Calculated properties

Formula  System  Method  Result
product complex of the gas-phase ligand exchange WH2Cp2 + BCl3 → WHCp2Cl + BHCl2  spin-zero state  ωB97X-D3(BJ)  W-H distance (bond that the reaction breaks) 4.74 Å; W-H Mayer bond order (bond that the reaction breaks) 0.00; B-Cl distance (bond that the reaction breaks) 2.00 Å; B-Cl Mayer bond order (bond that the reaction breaks) 0.74; W-Cl distance (bond that the reaction forms) 2.48 Å; W-Cl Mayer bond order (bond that the reaction forms) 0.58
gas-phase protolysis WH2Cp2 + CH3SH → WH(CH3S)Cp2 + H2  -  ωB97X-D3(BJ)  W-H distance (reacting bond in the first reactant) 1.70 Å; W-H Mayer bond order (reacting bond in the first reactant) 0.90; Hirshfeld charge on the W in the first reactant 0.17 e; H-S distance (reacting bond in the second reactant) 1.34 Å; H-S Mayer bond order (reacting bond in the second reactant) 0.98